First-principles data

Au5Ag4In2 (Pbam, orthorhombic), neutral Au antisite on the In site, 44-atom supercell by r²SCAN+D3(BJ) -> density of states N(E) averaged over approximately EF ± 0.4 eV 0.270 states/eV per atom